At the r²SCAN level, TlCrRuO6 in P312 shows a density-of-states mass of conduction electrons of 3.6 m_0, an effective DOS N_c (T = 300 K) of 1.7e+20 cm⁻³, a ΔE to next CB (same spin) of 0.42 eV, an effective mass of a hole (m*_h) of 2.0 m_0, a hole DOS effective mass of 2.5 m_0 and a 300 K effective density of valence-band states N_V of 9.8e+19 cm⁻³.
According to r²SCAN, Li2AcInO4 in I-42m has a density-of-states mass of conduction electrons of 0.41 m_0, an effective DOS N_c (T = 300 K) of 6.7e+18 cm⁻³, an energy separation between the two lowest conduction bands of 1.90 eV, an effective mass of a hole (m*_h) of 3.8 m_0, a hole DOS effective mass of 7.9 m_0 and a 300 K effective density of valence-band states N_V of 5.6e+20 cm⁻³.